Computed values

Calculations on ThGe [Fm-3m] with r2SCAN+rVV10, for its lowest face yield an E_surf of 1.11 J/m² and a Φ of 3.96 eV.